Relaxed structures from a DFT study of a Ga vacancy near the interface of HfO2 on GaN(0001)

They can include metastable forms and reference structures, such as a clean host or a free molecule. Learned potentials proposed many of the starting structures, and made any amorphous part.

A periodic cell (Ga74H4Hf36N75O73, charge +1), relaxed in r2SCAN:
262
Lattice="11.4785 0 0 -0.4415 11.47 0 0.3635 -0.1144 23.3649" pbc="T T T"
N 6.709 0.406 0.097
N 8.955 2.602 0.104
N 5.769 3.367 0.086
N 2.547 3.979 0.113
N 4.869 6.379 0.121
N 10.255 7.869 0.1
N 0.997 10.235 0.113
N 0.553 1.561 0.22
N 10.977 4.73 0.156
N 6.989 8.629 0.213
N 4.145 9.323 0.248
N 7.987 5.644 0.286
N 9.322 10.912 0.341
N 3.658 0.978 0.393
Ga 0.594 8.387 0.607
Ga 4.358 4.564 0.7
Ga 1.262 5.325 0.702
Ga 8.814 9.061 0.719
Ga 8.48 0.838 0.786
Ga 10.742 2.915 0.826
Ga 7.538 3.785 0.779
Ga 9.819 6.108 0.816
Ga 3.47 7.574 0.792
Ga 5.825 10.058 0.849
Ga 2.792 10.594 0.766
Ga 5.388 1.62 0.879
Ga 2.231 2.213 0.894
Ga 6.59 6.861 0.945
Ga -0.34 11.35 1.001
N 4.427 4.574 2.709
N 1.416 5.654 2.7
N 3.198 7.513 2.748
N 0.75 8.139 2.662
N 8.934 9.089 2.735
N 8.479 0.751 2.763
N 5.375 1.536 2.812
N 2.253 2.333 2.839
N 10.727 3.046 2.805
N 7.567 3.813 2.756
N 9.744 6.094 2.777
N 5.785 9.927 2.816
N 2.719 10.682 2.763
N 6.563 6.861 2.859
N -0.338 11.333 2.903
N 1.767 7.115 3.194
Ga 6.7 0.253 3.431
Ga 3.594 1.012 3.409
Ga 8.918 2.55 3.407
Ga 5.786 3.336 3.395
Ga 2.677 4.163 3.402
Ga 11.116 4.885 3.413
Ga 7.97 5.592 3.428
Ga 4.756 6.334 3.425
Ga 10.293 7.832 3.393
Ga 7.136 8.645 3.416
Ga 3.975 9.383 3.405
Ga 1.033 10.041 3.439
Ga 9.318 10.885 3.418
Ga 0.516 1.726 3.463
N 5.79 3.319 5.349
N 6.693 0.224 5.371
N 3.585 1.002 5.358
N 0.501 1.736 5.399
N 8.911 2.536 5.37
N 2.666 4.14 5.358
N 11.138 4.862 5.372
N 7.991 5.603 5.378
N 4.825 6.382 5.368
N 10.293 7.863 5.356
N 7.148 8.637 5.369
N 4.003 9.349 5.356
N 0.973 10.07 5.384
N 9.332 10.91 5.367
Ga 8.467 0.732 6.009
Ga 5.367 1.511 5.969
Ga 2.261 2.302 5.979
Ga 10.683 3.052 6.023
Ga 7.57 3.804 5.995
Ga 4.458 4.581 5.997
Ga 9.772 6.101 6.016
Ga 6.638 6.876 6.005
Ga 8.922 9.131 6.024
Ga 5.798 9.894 5.993
Ga 2.72 10.675 6.001
Ga 11.106 11.397 5.996
Ga 1.398 5.47 6.057
Ga 3.454 7.598 6.059
Ga 0.596 8.272 6.069
N 11.542 -0.026 7.946
N 5.382 1.494 7.905
N 2.277 2.281 7.921
N 7.582 3.797 7.942
N 4.481 4.574 7.935
N 5.795 9.905 7.94
N 2.715 10.678 7.943
N 8.469 0.719 7.959
N 10.673 3.051 7.994
N 1.377 5.344 8.019
N 9.769 6.099 7.975
N 6.659 6.871 7.963
N 3.564 7.625 8.01
N 0.488 8.372 8.021
N 8.895 9.145 7.978
Ga 3.615 1.006 8.535
Ga 5.803 3.274 8.534
Ga 6.69 0.213 8.577
Ga 0.531 1.749 8.592
Ga 8.893 2.503 8.577
Ga 2.724 4.051 8.565
Ga 7.992 5.593 8.584
Ga 4.899 6.352 8.615
Ga 7.122 8.659 8.632
Ga 4.042 9.415 8.61
Ga 0.941 10.18 8.581
Ga 9.355 10.923 8.64
Ga 11.086 4.845 8.654
Ga 1.813 7.12 8.682
Ga 10.189 7.875 8.666
N 6.698 0.201 10.523
N 3.639 1.01 10.458
N 8.892 2.483 10.547
N 5.81 3.256 10.457
N 2.761 4.037 10.498
N 7.974 5.587 10.532
N 0.932 10.196 10.513
N 0.562 1.762 10.566
N 4.875 6.355 10.577
N 1.791 7.117 10.648
N 10.178 7.878 10.622
N 7.112 8.678 10.584
N 4.027 9.418 10.561
N 9.377 10.932 10.604
N 11.098 4.856 10.663
Ga 2.366 2.264 11.135
Ga 10.67 3.024 11.078
Ga 7.546 3.782 11.05
Ga 4.526 4.525 11.136
Ga 6.667 6.895 11.149
Ga 0.455 8.454 11.15
Ga 2.704 10.721 11.089
Ga 8.44 0.67 11.165
Ga 5.396 1.492 11.155
Ga 1.462 5.27 11.165
Ga 3.567 7.66 11.215
Ga 11.575 -0.019 11.266
Ga 9.693 6.116 11.311
Ga 5.771 9.944 11.271
Ga 8.869 9.161 11.354
O 10.6 2.801 12.93
O 7.516 3.674 12.918
H 8.839 9.256 12.904
O 2.497 11.038 12.867
O 5.375 1.279 12.957
O 2.505 2.39 13.026
O 4.817 4.222 12.956
O 2.072 5.265 12.969
O 6.416 6.902 12.99
O 0.617 8.637 13.02
O 0.329 0.09 13.138
O 8.311 0.615 13.087
O 9.237 6.23 13.083
O 3.392 7.881 13.097
O 5.643 9.931 13.13
Hf 8.816 2.474 13.904
Hf 1.542 7.053 13.9
Hf 0.699 1.942 13.994
Hf 6.462 5.105 14.09
Hf 3.926 0.835 14.159
Hf 5.15 8.042 14.187
Hf 1.233 10.208 14.346
Hf 3.365 4.355 14.353
O 4.715 6.037 14.618
Hf 6.886 11.09 14.617
O 11.445 5.992 14.692
Hf 9.436 6.193 15.019
O 6.823 9.014 14.976
O 8.954 4.11 15.058
O 1.886 0.819 15.165
O 1.484 3.422 15.213
O 3.093 10.454 15.161
O 10.464 1.851 15.378
O 3.988 2.542 15.445
O 2.426 5.926 15.447
O 5.574 0.396 15.54
O 7.754 1.705 15.51
O 1.462 8.285 15.492
O 7.438 6.33 15.575
O 6.044 4.1 15.78
O -0.143 10.174 15.814
O 8.553 10.736 15.867
O 4.309 8.39 16.118
O 9.702 7.954 16.23
Hf 0.703 4.965 16.341
Hf 10.707 0.185 16.681
Hf 6.022 2.226 16.694
Hf 7.842 8.859 16.654
Hf 4.205 10.404 16.845
Hf 9.379 3.147 16.907
O 9.982 5.268 16.866
Hf 2.526 2.206 17.021
Hf 2.994 7.158 17.003
O 6.246 10.179 17.136
Hf -0.004 8.601 17.182
O 4.667 5.869 17.305
O 2.426 4.337 17.376
Hf 6.703 5.462 17.417
O 0.84 1.22 17.548
O 0.719 6.61 17.537
O 7.551 3.444 17.586
O 11.387 3.636 17.65
O 3.552 0.518 17.69
O 6.921 7.505 17.905
O 2.069 8.929 17.855
O 9.811 1.442 18.054
O 4.441 2.834 18.081
O 10.649 10.209 18.213
O 6.106 0.93 18.357
O 8.208 9.593 18.666
Hf 3.853 4.722 18.765
O 8.423 5.776 18.836
O 4.429 9.864 18.844
Hf 10.409 5.601 18.879
O 3.094 6.741 19.068
O 10.356 7.64 19.134
Hf 11.541 2.262 19.197
O 5.885 4.843 19.241
Hf 6.383 10.584 19.16
O 2.191 2.644 19.326
Hf 4.295 1.163 19.61
O 10.064 3.698 19.662
Hf 7.941 7.59 19.697
Hf 2.84 9.016 19.709
Hf 9.635 10.497 19.961
O 11.379 0.588 20.338
O 2.316 10.802 20.327
O 8.344 0.181 20.439
O 6.447 8.927 20.427
O 1.332 5.095 20.583
O 5.686 0.064 20.748
O 5.52 2.517 20.695
O 1.299 7.929 20.73
O 3.886 4.72 20.93
O 9.026 8.768 21.019
Hf 6.165 4.41 21.146
O 10.072 5.89 21.098
O 3.974 7.992 21.122
Hf 2.601 6.455 21.23
O 6.882 6.469 21.174
O 0.229 2.863 21.312
O 7.926 3.413 21.286
Hf 10.818 7.849 21.283
O 11.158 9.887 21.265
O 2.949 1.503 21.4
Hf 2.17 3.362 21.399
Hf 7.059 1.33 21.502
Hf 1.415 -0.011 21.636
Hf 9.992 3.914 21.678
Hf 5.772 8.028 22.027
H 3.967 0.974 22.738
H 8.251 5.763 22.658
H 9.798 10.794 22.695
N 2.178 6.905 23.317

A periodic cell (Ga74H4Hf36N75O73, charge +1), relaxed in r2SCAN:
262
Lattice="11.4785 0 0 -0.4415 11.47 0 0.3635 -0.1144 23.3649" pbc="T T T"
N 6.701 0.385 0.09
N 8.914 2.56 0.065
N 5.756 3.38 0.082
N 2.543 3.939 0.111
N 10.955 4.665 0.148
N 0.56 1.521 0.161
N 4.833 6.401 0.236
N 10.292 7.843 0.154
N 7.002 8.614 0.241
N 1.003 10.172 0.176
N 3.667 0.944 0.347
N 7.992 5.63 0.294
N 1.812 6.902 0.254
N 4.137 9.281 0.323
N 9.319 10.886 0.339
Ga 4.342 4.559 0.719
Ga 0.608 8.346 0.739
Ga 8.833 9.036 0.746
Ga 8.47 0.807 0.786
Ga 10.704 2.839 0.785
Ga 7.533 3.773 0.773
Ga 9.835 6.072 0.82
Ga 2.795 10.579 0.798
Ga 5.383 1.617 0.858
Ga 2.234 2.15 0.868
Ga 1.216 5.138 0.893
Ga 5.836 10.052 0.875
Ga 6.609 6.844 0.981
Ga 3.47 7.569 1.01
Ga -0.341 11.323 0.988
N 7.558 3.823 2.746
N 4.35 4.598 2.718
N 8.959 9.076 2.75
N 8.473 0.735 2.754
N 5.387 1.561 2.793
N 2.247 2.239 2.802
N 10.662 2.941 2.755
N 9.837 6.066 2.775
N 5.832 9.958 2.827
N 2.755 10.726 2.78
N 6.604 6.855 2.884
N 0.818 8.273 2.938
N -0.356 11.347 2.886
N 3.284 7.676 3.008
Ga 2.563 4.081 3.324
Ga 11.205 4.745 3.299
Ga 6.713 0.281 3.434
Ga 3.622 1.029 3.415
Ga 0.495 1.706 3.443
Ga 8.889 2.528 3.4
Ga 5.766 3.362 3.386
Ga 8.029 5.585 3.427
Ga 10.327 7.825 3.425
Ga 7.16 8.652 3.43
Ga 9.32 10.885 3.424
Ga 4.793 6.335 3.463
N 1.884 7.302 3.506
Ga 4.042 9.486 3.458
Ga 1.055 10.162 3.479
N 1.863 7.268 5.103
N 5.806 3.352 5.336
N 2.693 4.12 5.291
N 11.127 4.854 5.287
N 6.717 0.28 5.372
N 3.614 1.051 5.36
N 0.502 1.789 5.379
N 8.911 2.559 5.361
N 8.029 5.62 5.37
N 4.909 6.393 5.382
N 10.244 7.907 5.366
N 7.151 8.674 5.378
N 4.076 9.485 5.392
N 0.979 10.236 5.411
N 9.337 10.947 5.373
Ga 1.393 5.413 5.889
Ga 11.537 0.013 6.012
Ga 8.48 0.771 6.016
Ga 5.386 1.554 5.973
Ga 2.271 2.319 5.962
Ga 10.678 3.083 5.997
Ga 7.582 3.832 5.987
Ga 4.467 4.603 5.97
Ga 9.804 6.118 5.985
Ga 6.695 6.896 6.006
Ga 3.617 7.708 5.964
Ga 0.511 8.459 5.975
Ga 8.909 9.172 6.032
Ga 5.846 9.966 6.018
Ga 2.745 10.747 6.029
N 5.396 1.528 7.908
N 2.284 2.314 7.905
N 7.594 3.829 7.935
N 4.492 4.603 7.908
N 1.395 5.401 7.878
N 9.789 6.127 7.947
N 3.58 7.666 7.919
N 0.51 8.413 7.93
N 11.543 0.018 7.956
N 8.48 0.755 7.966
N 10.685 3.087 7.974
N 6.686 6.903 7.962
N 8.908 9.182 7.982
N 5.823 9.944 7.96
N 2.732 10.724 7.96
Ga 3.628 1.052 8.543
Ga 5.814 3.309 8.527
Ga 2.726 4.098 8.511
Ga 6.703 0.253 8.594
Ga 0.54 1.79 8.589
Ga 8.907 2.539 8.574
Ga 11.116 4.884 8.603
Ga 8.015 5.622 8.576
Ga 4.91 6.388 8.573
Ga 1.831 7.159 8.591
Ga 10.215 7.904 8.627
Ga 7.141 8.688 8.642
Ga 4.058 9.447 8.592
Ga 0.953 10.216 8.558
Ga 9.361 10.957 8.645
N 5.82 3.285 10.45
N 2.764 4.071 10.45
N 6.704 0.231 10.537
N 3.648 1.043 10.463
N 8.902 2.508 10.545
N 7.988 5.612 10.525
N 4.883 6.386 10.541
N 4.038 9.441 10.545
N 0.943 10.217 10.49
N 0.571 1.791 10.562
N 11.115 4.883 10.621
N 1.806 7.142 10.565
N 10.198 7.902 10.588
N 7.125 8.702 10.593
N 9.383 10.957 10.606
Ga 7.557 3.808 11.047
Ga 2.374 2.304 11.123
Ga 10.681 3.057 11.07
Ga 4.529 4.559 11.102
Ga 1.472 5.306 11.121
Ga 6.674 6.916 11.142
Ga 0.476 8.47 11.117
Ga 2.714 10.746 11.076
Ga 11.587 0 11.246
Ga 8.448 0.693 11.171
Ga 5.402 1.526 11.168
Ga 3.57 7.681 11.185
Ga 9.71 6.144 11.291
Ga 8.89 9.179 11.346
Ga 5.778 9.965 11.273
O 10.598 2.811 12.922
O 7.515 3.68 12.915
O 4.807 4.237 12.926
O 2.061 5.272 12.928
H 8.876 9.256 12.897
O 2.512 11.035 12.862
O 5.374 1.301 12.969
O 2.507 2.417 13.016
O 6.407 6.9 12.983
O 0.63 8.628 12.99
O 0.34 0.081 13.118
O 8.309 0.611 13.097
O 9.257 6.249 13.069
O 3.384 7.87 13.068
O 5.642 9.938 13.132
Hf 8.815 2.47 13.9
Hf 1.526 7.039 13.889
Hf 0.695 1.925 13.979
Hf 6.442 5.103 14.081
Hf 3.936 0.817 14.172
Hf 5.124 8.031 14.182
Hf 3.341 4.327 14.317
Hf 1.239 10.195 14.335
O 4.707 6.03 14.613
Hf 6.884 11.069 14.626
O 11.435 5.973 14.679
Hf 9.431 6.184 15.011
O 6.8 8.995 14.98
O 1.897 0.808 15.146
O 8.96 4.106 15.055
O 1.491 3.398 15.192
O 3.096 10.433 15.163
O 10.46 1.819 15.351
O 2.417 5.89 15.41
O 7.76 1.711 15.529
O 3.989 2.526 15.458
O 1.46 8.272 15.475
O 5.577 0.372 15.557
O 7.432 6.332 15.586
O 6.043 4.085 15.77
O -0.14 10.16 15.8
O 8.528 10.695 15.882
O 4.285 8.355 16.12
Hf 0.69 4.924 16.318
O 9.691 7.926 16.251
Hf 10.69 0.155 16.664
Hf 6.012 2.212 16.702
Hf 7.808 8.795 16.664
Hf 9.356 3.125 16.902
O 9.977 5.257 16.87
Hf 4.186 10.359 16.865
Hf 2.514 2.192 17.029
Hf 2.972 7.096 16.997
Hf 0.012 8.576 17.181
O 6.224 10.132 17.152
O 4.638 5.821 17.303
O 2.419 4.327 17.364
Hf 6.661 5.447 17.41
O 0.841 1.171 17.543
O 0.749 6.577 17.475
O 7.531 3.447 17.602
O 11.377 3.561 17.579
O 3.542 0.49 17.713
O 6.838 7.483 17.929
O 2.06 8.88 17.874
O 9.787 1.418 18.035
O 4.418 2.801 18.114
O 10.607 10.18 18.186
O 6.122 0.893 18.358
O 8.179 9.51 18.692
Hf 3.809 4.71 18.804
O 8.421 5.831 18.837
Hf 10.389 5.633 18.855
O 4.413 9.81 18.87
O 3.063 6.697 19.076
O 10.595 7.644 19.145
Hf 11.509 2.226 19.172
O 5.862 4.835 19.248
Hf 6.37 10.532 19.169
O 2.098 2.732 19.328
Hf 4.331 1.108 19.612
O 10.068 3.719 19.614
Hf 2.856 8.853 19.73
Hf 7.817 7.564 19.763
Hf 9.646 10.424 19.951
O 11.421 0.515 20.295
O 8.369 0.123 20.437
O 2.333 10.637 20.393
O 6.396 8.91 20.501
O 5.543 2.461 20.696
O 5.71 0.023 20.752
O 1.343 5.108 20.783
O 3.897 4.665 20.969
O 1.383 7.861 20.954
O 9.036 8.667 20.988
Hf 6.142 4.352 21.14
O 10.045 5.875 21.094
O 6.821 6.427 21.245
O 3.989 7.859 21.174
O 2.94 1.443 21.307
O 11.64 2.812 21.281
O 7.927 3.377 21.256
Hf 10.857 7.786 21.302
O 11.138 9.827 21.285
Hf 2.103 3.3 21.411
Hf 7.1 1.288 21.494
Hf 2.638 6.374 21.515
Hf 1.429 -0.103 21.613
Hf 9.967 3.897 21.644
Hf 5.74 8.004 22.127
H 3.987 0.922 22.692
H 8.251 5.759 22.669
H 9.785 10.765 22.691

A periodic cell (Ga74H4Hf36N75O73, charge +1), relaxed in r2SCAN:
262
Lattice="11.4785 0 0 -0.4415 11.47 0 0.3635 -0.1144 23.3649" pbc="T T T"
N 10.208 7.884 0.048
N 6.707 0.425 0.073
N 8.942 2.615 0.098
N 5.767 3.4 0.085
N 2.551 3.988 0.089
N 10.949 4.735 0.144
N 4.831 6.395 0.135
N 1.768 7.07 0.17
N 6.946 8.626 0.185
N 4.131 9.349 0.235
N 7.981 5.654 0.282
N 9.286 10.907 0.254
N 3.671 1.011 0.382
N 0.522 1.593 0.353
Ga 0.497 8.516 0.599
Ga 4.353 4.58 0.718
Ga 8.759 9.063 0.684
Ga 2.79 10.629 0.73
Ga 8.483 0.847 0.755
Ga 10.708 2.939 0.847
Ga 7.537 3.801 0.782
Ga 1.232 5.276 0.805
Ga 9.816 6.131 0.8
Ga 5.819 10.083 0.831
Ga 5.402 1.649 0.869
Ga 2.239 2.221 0.897
Ga 3.482 7.613 0.931
Ga -0.36 11.318 0.882
Ga 6.581 6.858 0.953
N 0.069 9.035 2.531
N 11.067 10.614 2.647
N 8.527 0.748 2.733
N 4.459 4.581 2.72
N 1.312 5.14 2.7
N 8.73 9.075 2.687
N 2.805 10.708 2.739
N 5.428 1.563 2.805
N 2.33 2.264 2.841
N 10.648 3.022 2.814
N 7.598 3.82 2.76
N 9.79 6.15 2.765
N 3.715 7.697 2.802
N 5.836 10.012 2.788
N 6.646 6.826 2.855
Ga 6.749 0.283 3.427
Ga 3.677 1.004 3.425
Ga 8.895 2.523 3.43
Ga 5.817 3.36 3.402
Ga 2.73 4.136 3.418
Ga 11.09 4.884 3.432
Ga 8.028 5.598 3.43
Ga 4.857 6.339 3.449
Ga 10.138 7.952 3.375
Ga 7.05 8.636 3.419
Ga 4.102 9.437 3.42
Ga 9.251 10.792 3.377
Ga 0.605 2.069 3.531
Ga 1.227 10.132 3.562
N 10.228 7.905 5.336
N 9.35 10.925 5.328
N 6.733 0.248 5.37
N 3.638 0.996 5.371
N 0.521 1.768 5.39
N 8.912 2.528 5.384
N 5.824 3.323 5.356
N 2.725 4.065 5.371
N 11.103 4.827 5.385
N 8.035 5.603 5.381
N 4.93 6.358 5.39
N 7.136 8.651 5.375
N 4.077 9.428 5.377
N 1.006 10.179 5.433
N 1.849 7.127 5.533
Ga 8.489 0.737 6.016
Ga 5.411 1.525 5.982
Ga 2.324 2.274 6.006
Ga 7.592 3.817 6.005
Ga 4.494 4.582 6.008
Ga 1.399 5.344 5.996
Ga 9.796 6.122 6.017
Ga 6.694 6.873 6.02
Ga 3.611 7.643 5.998
Ga 0.508 8.378 6.009
Ga 8.898 9.153 6.026
Ga 5.835 9.934 6.02
Ga 11.103 11.436 5.988
Ga 10.657 3.062 6.051
Ga 2.782 10.694 6.055
N 11.55 -0.007 7.936
N 5.407 1.5 7.917
N 2.297 2.27 7.936
N 4.505 4.576 7.945
N 8.489 0.724 7.966
N 10.687 3.049 8.008
N 7.604 3.804 7.953
N 1.394 5.33 7.984
N 9.792 6.112 7.976
N 6.694 6.879 7.978
N 3.608 7.639 7.98
N 0.493 8.395 7.981
N 8.905 9.163 7.978
N 5.824 9.921 7.964
N 2.743 10.687 7.979
Ga 5.826 3.281 8.544
Ga 6.712 0.224 8.599
Ga 3.645 1.014 8.561
Ga 0.548 1.754 8.606
Ga 8.906 2.505 8.591
Ga 2.744 4.054 8.556
Ga 11.107 4.854 8.645
Ga 8.018 5.6 8.592
Ga 4.925 6.359 8.608
Ga 1.836 7.127 8.596
Ga 7.142 8.667 8.648
Ga 4.071 9.415 8.619
Ga 0.955 10.192 8.569
Ga 9.37 10.932 8.647
Ga 10.205 7.889 8.654
N 6.712 0.206 10.54
N 3.658 1.017 10.477
N 5.827 3.258 10.464
N 2.775 4.039 10.488
N 7.99 5.589 10.537
N 0.945 10.202 10.5
N 0.576 1.766 10.574
N 8.905 2.482 10.558
N 4.891 6.358 10.571
N 1.808 7.12 10.585
N 10.194 7.884 10.608
N 7.13 8.682 10.6
N 4.044 9.419 10.566
N 9.391 10.935 10.607
N 11.112 4.859 10.652
Ga 2.38 2.272 11.141
Ga 10.683 3.031 11.082
Ga 7.561 3.786 11.056
Ga 4.538 4.53 11.126
Ga 1.476 5.283 11.134
Ga 0.479 8.45 11.12
Ga 2.719 10.722 11.086
Ga 8.455 0.668 11.178
Ga 5.412 1.5 11.175
Ga 6.682 6.896 11.155
Ga 3.573 7.656 11.198
Ga 11.589 -0.02 11.263
Ga 9.711 6.122 11.302
Ga 5.784 9.945 11.283
Ga 8.891 9.161 11.36
O 10.599 2.8 12.931
O 7.512 3.666 12.919
O 4.811 4.213 12.946
O 2.062 5.259 12.945
H 8.873 9.252 12.909
O 2.496 11.039 12.861
O 5.381 1.282 12.975
O 2.506 2.4 13.032
O 6.413 6.889 12.992
O 0.627 8.625 12.992
O 0.331 0.08 13.132
O 8.312 0.598 13.098
O 9.249 6.237 13.07
O 3.384 7.863 13.08
O 5.634 9.929 13.137
Hf 8.812 2.461 13.9
Hf 1.526 7.036 13.888
Hf 0.695 1.929 13.993
Hf 6.446 5.09 14.09
Hf 3.925 0.823 14.167
Hf 5.135 8.027 14.182
Hf 3.346 4.336 14.331
Hf 1.233 10.192 14.332
O 4.702 6.021 14.612
Hf 6.878 11.076 14.631
O 11.434 5.973 14.683
Hf 9.423 6.181 15.007
O 6.815 8.996 14.967
O 8.943 4.098 15.05
O 1.886 0.805 15.158
O 1.481 3.401 15.219
O 3.09 10.435 15.151
O 10.46 1.835 15.363
O 3.982 2.535 15.448
O 2.411 5.899 15.426
O 5.565 0.387 15.546
O 7.754 1.7 15.521
O 1.452 8.27 15.471
O 7.427 6.319 15.573
O 6.038 4.085 15.78
O -0.147 10.16 15.792
O 8.546 10.714 15.868
O 4.293 8.366 16.106
O 9.691 7.937 16.213
Hf 0.685 4.946 16.335
Hf 7.829 8.826 16.645
Hf 10.704 0.17 16.666
Hf 6.002 2.213 16.7
Hf 4.189 10.378 16.843
Hf 9.354 3.122 16.896
O 9.959 5.259 16.856
Hf 2.521 2.209 17.021
Hf 2.979 7.122 16.989
O 6.235 10.165 17.118
Hf -0.009 8.58 17.16
O 4.65 5.848 17.302
O 2.406 4.338 17.387
Hf 6.678 5.443 17.413
O 0.837 1.213 17.547
O 0.719 6.594 17.508
O 7.533 3.426 17.593
O 11.356 3.62 17.64
O 3.545 0.505 17.68
O 2.049 8.897 17.841
O 6.895 7.486 17.902
O 9.797 1.423 18.037
O 4.419 2.825 18.09
O 10.63 10.189 18.181
O 6.09 0.903 18.358
O 8.187 9.554 18.656
Hf 3.827 4.736 18.793
O 8.395 5.762 18.832
O 4.424 9.789 18.825
Hf 10.368 5.581 18.86
O 3.077 6.734 19.065
O 10.391 7.618 19.11
Hf 6.362 10.543 19.149
Hf 11.526 2.247 19.194
O 5.866 4.827 19.241
O 2.158 2.673 19.338
Hf 4.289 1.135 19.599
O 10.065 3.683 19.666
Hf 7.9 7.57 19.706
Hf 2.841 8.908 19.687
Hf 9.625 10.464 19.927
O 2.336 10.754 20.232
O 11.348 0.571 20.318
O 8.328 0.144 20.416
O 6.421 8.895 20.43
O 5.67 0.03 20.731
O 5.499 2.489 20.701
O 1.35 5.124 20.725
O 1.338 7.884 20.833
O 3.896 4.722 20.952
O 9.016 8.741 20.995
Hf 6.152 4.379 21.146
O 10.037 5.871 21.074
O 3.964 7.94 21.148
O 6.862 6.441 21.189
O 11.176 9.836 21.161
O 0.221 2.839 21.33
O 7.915 3.374 21.268
Hf 10.815 7.809 21.251
O 2.921 1.46 21.383
Hf 2.159 3.354 21.404
Hf 2.615 6.446 21.445
Hf 1.453 -0.079 21.523
Hf 7.055 1.303 21.47
Hf 9.984 3.898 21.682
Hf 5.761 8 22.05
H 9.698 10.795 22.604
H 3.976 1.006 22.728
H 8.245 5.764 22.652
N 1.392 10.176 23.333
